DFT results

When a (010) film of Ag2Cu2TeO6 (about 9 Å thick (on the ordered crystal's own axes), with Cr for the outermost Cu) is calculated with HSE06, the magnetization M is 0.27 μB/atom.
When a Ca-on-Mg substitution (Ca_Mg) in Ag2MgBa2 (No. 127) (1/6 substitution) is calculated with LDA, the D(E) averaged from about 0.4 eV below to about 0.4 eV above E_F is 0.673 states/eV per atom.
We ran r2SCAN+SOC on Ni8In2P (P4/mmm) and found that its D(E) averaged from about 0.4 eV below to about 0.4 eV above E_F is 0.781 states/eV per atom.
When a Ge-on-P substitution (Ge_P) (site 1 of 2) in CoBaP2O7 (No. 2) (1/12 substitution) is calculated with r²SCAN, the a is 5.315 Å, the unit-cell parameter b is 7.360 Å, the unit-cell edge length c is 7.618 Å, the mean dopant-site bond length (CN = 4) is 1.753 Å and the relative variation of the volume per atom is 0.416 %.
When the (11-20) surface of Ni2PdPt (No. 166) (film thickness 8.0 Å) is calculated with PBEsol, the electron work function is 4.94 eV.
We ran rev-vdW-DF2 on Al5As2Sb3 (No. 8) and found that its harmonic average of the effective mass of holes over crystal directions is 0.204 m₀.
When an Au-on-Pt substitution (Au_Pt) (site 3 of 3) in Pt5V4Nb (No. 123) (x_Au = 20%) is calculated with r²SCAN, the a is 2.718 Å, the unit-cell edge length c is 19.86 Å, the mean dopant-site bond length (CN = 12) is 2.787 Å and the relative variation of the volume per atom is 1.654 %.
We ran HSE06 on a (11-20) film of KRhF6 (about 8 Å thick) and found that its magnetization M is 0.25 μB/atom.